DFT results

Compound, Case, Method, Remark, Result
LaScO3 (perovskite), "(001)-oriented film under +3% biaxial strain, space group P21/m", r²SCAN+rVV10, not checked against measurements, fraction of O character at the top of the valence band 0.95; Sc contribution to the conduction band minimum 0.60; La contribution to the conduction band minimum 0.35
rutile TiO2 with 1 Ti replaced by Ga and 1 interstitial hydrogen in a supercell of 16 formula units, "space group P1, fully optimized lattice, most stable atomic arrangement found", r²SCAN+rVV10, not checked against measurements; the rutile cell can't hold a distortion that may lower it, fraction of O character at the top of the valence band 0.97; Ti contribution to the conduction band minimum 0.95; O contribution to the conduction band minimum 0.05
anatase TiO2:Ge (6 Ge_Ti per 8 f.u.), "SG C2/m, 1 SQS cell, unstressed", r²SCAN+rVV10, not checked against measurements, fraction of O character at the top of the valence band 0.98; Ti contribution to the conduction band minimum 0.74; O contribution to the conduction band minimum 0.16; Ge contribution to the conduction band minimum 0.11
rutile-structured TiO2 with 1 magnesium substituted for titanium and 1 missing oxygen atom per 8 formula units, "lowest-energy configuration found, (101) film coherently strained to RuO2, space group P1", r²SCAN+rVV10, not checked against measurements; for one orientation of the dopants, fraction of O character at the top of the valence band 0.98; Ti contribution to the conduction band minimum 0.93; O contribution to the conduction band minimum 0.06
Ruddlesden-Popper Ba2ZrO4, "(001) film at -2% biaxial strain, space group I4/mmm", r²SCAN+rVV10, not checked against measurements, fraction of O character at the top of the valence band 0.93; fraction of Ba character at the top of the valence band 0.05; Ba contribution to the conduction band minimum 0.93; O contribution to the conduction band minimum 0.07
anatase-phase TiO2 in which 1 Ga and 1 V replace Ti atoms in a cell of 8 formula units, "energetically most favorable arrangement found, stress-free cell (P-42m)", r²SCAN+rVV10, not checked against measurements, fraction of O character at the top of the valence band 0.97; V contribution to the conduction band minimum 0.77; O contribution to the conduction band minimum 0.13; Ti contribution to the conduction band minimum 0.08
(111) MgO/BeO superlattice in the rock-salt structure, "(m, n) = (3, 1) cation layers, stress σ = 0, space group C2/m", r²SCAN+rVV10, not checked against measurements; the rock-salt cell is probably only metastable, fraction of O character at the top of the valence band 0.97; O contribution to the conduction band minimum 0.51; Mg contribution to the conduction band minimum 0.38; Be contribution to the conduction band minimum 0.11
perovskite SrHfO3 with 1 Ta for Hf and 1 N for O in 8 formula units, "lowest arrangement found, stress-free, space group P1", r²SCAN+rVV10, not checked against measurements, fraction of O character at the top of the valence band 0.47; fraction of N character at the top of the valence band 0.38; fraction of Ta character at the top of the valence band 0.09; fraction of Hf character at the top of the valence band 0.05; Ta contribution to the conduction band minimum 0.44; Hf contribution to the conduction band minimum 0.42
rutile TiO2, "(111)-oriented film, in-plane lattice constants fixed to those of RuO2, space group C2/m", r²SCAN+rVV10, not checked against measurements, fraction of O character at the top of the valence band 0.99; Ti contribution to the conduction band minimum 0.96
rutile-structured TiO2 with 2 aluminum substituted for titanium and 1 missing oxygen atom per 16 formula units, "lowest arrangement found, (110) film at -2% biaxial strain, space group Fmm2", r²SCAN+rVV10, not checked against measurements; the rutile cell can't hold a distortion that may lower it; for one orientation of the dopants, fraction of O character at the top of the valence band 0.98; Ti contribution to the conduction band minimum 0.93; O contribution to the conduction band minimum 0.07
superlattice built from repeated rutile TiO2/ZrO2 (110) bilayers, "alternating 1 and 1 cation planes, zero stress, space group Pc", r²SCAN+rVV10, not checked against measurements, fraction of O character at the top of the valence band 0.99; Ti contribution to the conduction band minimum 0.88; O contribution to the conduction band minimum 0.06; Zr contribution to the conduction band minimum 0.06
superlattice built from repeated rutile TiO2/SnO2 (001) bilayers, "3 and 3 cation planes in turn, stress-free, space group Amm2", r²SCAN+rVV10, not checked against measurements, fraction of O character at the top of the valence band 0.99; Ti contribution to the conduction band minimum 0.88; O contribution to the conduction band minimum 0.06; Sn contribution to the conduction band minimum 0.06
superlattice built from repeated rutile TiO2/SiO2 (110) bilayers, "2 and 1 cation planes in turn, stress-free, space group Cmcm", r²SCAN+rVV10, not checked against measurements; functionals give different space groups; one mode may be slightly unstable, fraction of O character at the top of the valence band 0.97; Ti contribution to the conduction band minimum 0.94; O contribution to the conduction band minimum 0.05
Ruddlesden-Popper Sr4Ti3O10, "(001) film clamped to the lattice of SrVO3, space group Cmce", r²SCAN+rVV10, not checked against measurements, fraction of O character at the top of the valence band 0.97; Ti contribution to the conduction band minimum 0.95